Measurements on unstrained GaCuSe2 (chalcopyrite, I-42d) find a band gap of 1.67 eV (direct). chalcopyrite GaCuSe2 (I-42d) (+3% uniaxial strain along [110]) was studied in PBE0, where its calculated band gap equals 1.94 eV.
ordered In0.5Ga0.5P0.5Sb0.5 (Pmm2) was studied in DFT-PBE, where its longest distance from Sb to its first shell of neighbours equals 2.802 Å.